Calculated properties

La4GeBiS2 (P2/m) was studied in r²SCAN+rVV10, where its R(450 nm) equals 33 %, its R(550 nm) equals 31 %, its R(633 nm) equals 29 % and its R(650 nm) equals 29 %.
La2IrPt3Ga4 (P-4m2) was studied in DFT (r2SCAN), where its width of the hyperbolic frequency range equals 0.00 eV and its average interband ε₂ between 800 and 2500 nm equals 39.
Within DFT (r2SCAN), YIrGa2 (Cmcm) is found to have a DOS at the Fermi level of 0.60 per eV per atom.
TlOsH2Br8 (C2/m) was studied in r²SCAN+rVV10 shifted to the HSE06 gap, where its calculated offset of the absorption onset above the band gap equals 0.20 eV, its photon energy hν at the 10 per micron onset of direct absorption equals 1.41 eV, its direct contribution to the absorption coefficient at 589 nm equals 21 per μm and its η_max of an ideal 0.5 μm thick solar cell (direct transitions only) equals 27.4 %.
Within DFT (r2SCAN), BaSr2Ga (P4/mmm) is found to have an enthalpy of formation of -0.21 eV atom⁻¹.
Within DFT (r2SCAN), CaAu2Sb (Fm-3m) is found to have a R(450 nm) of 56 %, a R(550 nm) of 61 %, a R(633 nm) of 71 % and a R(650 nm) of 72 %.
Within r²SCAN+rVV10, CuAlSe2 (P42/m) is found to have an electron DOS mass mde of 1.5 m_e, an effective density of states in the conduction band at 300 K of 4.4e+19 cm^-3, a spacing of the two lowest CBs of 0.00 eV, a mh of 1.0 m_e, a m*_DOS,h of 1.7 m_e and an effective density of states in the valence band at 300 K of 5.6e+19 cm^-3.
Sn6As2Se3S (C2/m) was studied in r²SCAN+rVV10, where its CIE 1976 lightness equals 86, its redness (a*) equals -3, its b* value equals 0.00 and its colour coordinate C* (CIELAB) equals 3.
Rh3Zn2Ge (Cmmm) was studied in DFT (r2SCAN), where its average interband ε₂ between 800 and 2500 nm equals 20.
CaLa4As5 (Immm) was studied in r²SCAN+rVV10, where its enthalpy of formation equals -1.66 eV atom⁻¹.
La3Ag2Ga (P-3m1) was studied in DFT (r2SCAN), where its total magnetic moment per atom equals 0.07 μ_B/atom.
MnCu5Au4 (C2/m) was studied in DFT (r2SCAN), where its Vzz at the Mn nucleus equals 1.96 ×10²¹ V/m², its (Vxx − Vyy)/Vzz at the Mn site equals 0.66, its magnitude of the Mn quadrupole coupling constant equals 15.7 MHz and its position of the highest-frequency peak in the manganese NQR spectrum equals 4.38 MHz.